According to r²SCAN+rVV10, a surface F atom (bonded to Hf; 0.4 Å below the adsorbate-free surface's top heavy atom; one of 2 alike) beside intact adsorbed acetone on fluorinated (1̄11) surface of monoclinic HfO₂ with 18.3 F atoms per nm² (adsorption density 0.76 nm⁻²) (remark: the surface is metastable, as it has a lower form; a bond of the surface opens) has a bond length F-Hf of 1.91 Å.
According to HSE06-D3(BJ)//r²SCAN+rVV10 with a ωB97M-V cluster correction, the reaction O-H* + GeCl4 + NMe3 → O-GeCl3* + NMe3·HCl (first ligand exchange) on α-cristobalite SiO₂(101) with a single-silanol surface concentration of 4.9 × 10¹⁴ cm⁻² (simulation box cross-sectional area: 1.63 nm2) (remark: r2SCAN+rVV10 missed its lab check on barriers) has an activation barrier (from the adsorbed state) of 0.55 eV, a transition-state energy (relative to the separated reactants) of -0.82 eV, a reverse barrier (from an intermediate) of 1.19 eV and an overall barrier (largest rise from any state to a later one, desorption included) of 1.43 eV.